Computed values

[r2SCAN+rVV10] α-cristobalite SiO2(101) with 4.9 single silanols per nm², band of the bend of OH bonded to Si (the higher in wavenumber of 2 such; one mode per cell) at the reacting site after the step O-Ru(C5H5)* + H2O + H2O → O-Ru(OH)* + CpH + H2O (earlier: RuCp2 binds at O-H and loses Cp as CpH), 1.6 nm² cell (remark: such values missed their lab check in r2SCAN+rVV10; the product may have lower forms): ν̃_harm = 1087 cm-1, ω_harm (D in place of H) = 812 cm-1
[r²SCAN] amorphous In-Ga-Zn oxide (In:Ga:Zn = 1:2:1), O atom (bonded to 2 Ga and 1 Zn; 3.48 Å from the defect) at interstitial H (charge -1; as a hydroxyl; nearest metals In at 2.7 Å, In at 2.9 Å, Ga at 3.1 Å, Ga at 3.2 Å and In at 3.2 Å) (remark: such values missed their lab check; a learned potential made the glass; metals trap two of the electrons, and in HSE06 such forms are almost never as stable as charge +1; includes a lasting rearrangement of the glass): oxygen-17 quadrupolar coupling C_Q = 5.52 MHz, EFG tensor asymmetry = 0.62